Calculated properties

AsGa₃S₃ (Pmm2, No. 25) was studied in TASK, where its theoretical difference between the minimum direct gap and the fundamental gap with the TASK functional equals 0.00 eV.
Within TASK, F₁₃H₈K₆Mg₇Na (Pmm2, No. 25) is found to have a theoretical difference between the minimum direct gap and the fundamental gap with the TASK functional of 0.65 eV.
Within TASK, B₂Be₂O₅ (Ima2, No. 46) is found to have a theoretical difference between the minimum direct gap and the fundamental gap with the TASK functional of 0.22 eV.
F₁₃H₈K₇Mg₇ (P4̄m2, No. 115) was studied in TASK, where its theoretical difference between the minimum direct gap and the fundamental gap with the TASK functional equals 0.71 eV.
Li4TeO5 (I4/m) was studied in TASK, where its theoretical difference between the minimum direct gap and the fundamental gap with the TASK functional equals 0.40 eV.
Within TASK, AlHO (Cmmm, No. 65) is found to have a theoretical difference between the minimum direct gap and the fundamental gap with the TASK functional of 0.78 eV.
the cadmium titanium oxide CdTi₂O₅ (Cmcm, No. 63) was studied in TASK, where its theoretical difference between the minimum direct gap and the fundamental gap with the TASK functional equals 0.33 eV.
Within TASK, the beryllium phosphide BeP₂ (P2₁/c, No. 14) is found to have a theoretical difference between the minimum direct gap and the fundamental gap with the TASK functional of 0.04 eV.
Within TASK, B₄Be₂F₄H₃N₅ (R3, No. 146) is found to have a theoretical difference between the minimum direct gap and the fundamental gap with the TASK functional of 0.00 eV.
Within TASK, AlAs₂GaSi₂ (P6₃mc, No. 186) is found to have a theoretical difference between the minimum direct gap and the fundamental gap with the TASK functional of 0.40 eV.
Within TASK, the lithium aluminum oxide Li₄Al₂₀O₃₁ (R3, No. 146) is found to have a theoretical difference between the minimum direct gap and the fundamental gap with the TASK functional of 0.03 eV.
BaSeSn₂Te₂ (I4/mmm, No. 139) was studied in TASK, where its theoretical difference between the minimum direct gap and the fundamental gap with the TASK functional equals 0.02 eV.
Within TASK, InS (Immm) is found to have a theoretical difference between the minimum direct gap and the fundamental gap with the TASK functional of 0.15 eV.
Within TASK, AgAlGeSe₄ (I4̄, No. 82) is found to have a theoretical difference between the minimum direct gap and the fundamental gap with the TASK functional of 0.30 eV.
AsGaGeLaO₂YZn (R3m, No. 160) was studied in TASK, where its theoretical difference between the minimum direct gap and the fundamental gap with the TASK functional equals 0.02 eV.
YAgZnTe3 (R3m) was studied in TASK, where its theoretical difference between the minimum direct gap and the fundamental gap with the TASK functional equals 0.32 eV.